First-principles data

Crystal  Symmetry  Theory  Result
NbNi7As2  I4/mmm  r2SCAN  imaginary dielectric function ε2 (interband only) at 0.5 eV 75; imaginary dielectric function ε2 (interband only) at 0.75 eV 62; imaginary dielectric function ε2 (interband only) at 1 eV 38; imaginary dielectric function ε2 (interband only) at 1.25 eV 51; imaginary dielectric function ε2 (interband only) at 1.5 eV 44; imaginary dielectric function ε2 (interband only) at 2 eV 25
CaNi2As2  I4/mmm, No. 139  r2SCAN  imaginary dielectric function ε2 (interband only) at 3 eV 6.9; imaginary dielectric function ε2 (interband only) at 5 eV 6.9
Y2PdAg  P4/mmm, No. 123  r2SCAN  imaginary dielectric function ε2 (interband only) at 3 eV 4.7; imaginary dielectric function ε2 (interband only) at 5 eV 8.4
IrAu3Zn4  P4/mmm, No. 123  r2SCAN  imaginary dielectric function ε2 (interband only) at 3 eV 9.3; imaginary dielectric function ε2 (interband only) at 5 eV 5.4
Pd2PtAu9  P4/mmm  r2SCAN  imaginary dielectric function ε2 (interband only) at 3 eV 12; imaginary dielectric function ε2 (interband only) at 5 eV 5.2
Ag2Au3  I4/mmm, No. 139  r2SCAN  imaginary dielectric function ε2 (interband only) at 0.5 eV 23; imaginary dielectric function ε2 (interband only) at 0.75 eV 25; imaginary dielectric function ε2 (interband only) at 1 eV 13; imaginary dielectric function ε2 (interband only) at 1.25 eV 5.0; imaginary dielectric function ε2 (interband only) at 1.5 eV 2.6; imaginary dielectric function ε2 (interband only) at 2 eV 1.1
Pt5CuAg2  I4/mmm  r2SCAN  imaginary dielectric function ε2 (interband only) at 3 eV 11; imaginary dielectric function ε2 (interband only) at 5 eV 4.6
AcZn2AlSi  Imm2, No. 44  r2SCAN  imaginary dielectric function ε2 (interband only) at 0.5 eV 90; imaginary dielectric function ε2 (interband only) at 0.75 eV 35; imaginary dielectric function ε2 (interband only) at 1 eV 38; imaginary dielectric function ε2 (interband only) at 1.25 eV 33; imaginary dielectric function ε2 (interband only) at 1.5 eV 27; imaginary dielectric function ε2 (interband only) at 2 eV 23
Ca3Ni2Sn7  Cmmm, No. 65  r2SCAN  imaginary dielectric function ε2 (interband only) at 3 eV 15; imaginary dielectric function ε2 (interband only) at 5 eV 6.2
La3Cu2Au4  C2/m, No. 12  r2SCAN  imaginary dielectric function ε2 (interband only) at 3 eV 7.1; imaginary dielectric function ε2 (interband only) at 5 eV 6.7
Ti2IrPd2PtAl2  P-4m2, No. 115  r2SCAN  imaginary dielectric function ε2 (interband only) at 0.5 eV 53; imaginary dielectric function ε2 (interband only) at 0.75 eV 44; imaginary dielectric function ε2 (interband only) at 1 eV 32; imaginary dielectric function ε2 (interband only) at 1.25 eV 22; imaginary dielectric function ε2 (interband only) at 1.5 eV 17; imaginary dielectric function ε2 (interband only) at 2 eV 11
SrPd2Ge2  I4/mmm, No. 139  r2SCAN  imaginary dielectric function ε2 (interband only) at 3 eV 9.8; imaginary dielectric function ε2 (interband only) at 5 eV 5.6
AuSn2Te  R3m, No. 160  r2SCAN+rVV10  imaginary dielectric function ε2 (interband only) at 0.5 eV 82; imaginary dielectric function ε2 (interband only) at 0.75 eV 86; imaginary dielectric function ε2 (interband only) at 1 eV 65; imaginary dielectric function ε2 (interband only) at 1.25 eV 38; imaginary dielectric function ε2 (interband only) at 1.5 eV 37; imaginary dielectric function ε2 (interband only) at 2 eV 25
YMgZn  P63/mmc  r2SCAN  imaginary dielectric function ε2 (interband only) at 3 eV 17; imaginary dielectric function ε2 (interband only) at 5 eV 6.0
PdAgZn3  P21/m  r2SCAN  imaginary dielectric function ε2 (interband only) at 0.5 eV 74; imaginary dielectric function ε2 (interband only) at 0.75 eV 36; imaginary dielectric function ε2 (interband only) at 1 eV 22; imaginary dielectric function ε2 (interband only) at 1.25 eV 18; imaginary dielectric function ε2 (interband only) at 1.5 eV 15; imaginary dielectric function ε2 (interband only) at 2 eV 11
Ba2SrIn2  P-3m1, No. 164  r2SCAN  imaginary dielectric function ε2 (interband only) at 0.5 eV 62; imaginary dielectric function ε2 (interband only) at 0.75 eV 29; imaginary dielectric function ε2 (interband only) at 1 eV 23; imaginary dielectric function ε2 (interband only) at 1.25 eV 22; imaginary dielectric function ε2 (interband only) at 1.5 eV 23; imaginary dielectric function ε2 (interband only) at 2 eV 13